Computed values

PBEsol + defect scattering theory predicts that substitutional N (N_Al) in the off-centre configuration in Al3 Ni5 (space group Cmmm) (Al(2b) site, setting with a < b) (remark: not checked against measurements) has a residual resistivity in the dilute limit (averaged over directions) of 34.6 μΩ cm per at.%.
LAK + defect scattering theory gives antisite Hf on the Si sublattice in Hf2 Si1 (space group I4/mcm) (remark: not checked against measurements) a residual resistivity in the dilute limit (averaged over directions) of 83.2 μΩ cm per at.%.